{"compound": "the reaction CH3CH2I* → C2H5* + I* on Ir(111) precovered with 1.9 (Cp) per nm²", "system": "1.61 nm² cell", "method": "RPBE//rev-vdW-DF2", "remark": "the layer has a lower arrangement that the search missed; the clean surface's cell may differ in width; further bonds break past the saddle", "ΔE_a,app (covered − clean), with gas-phase reference states [eV]": 0.51}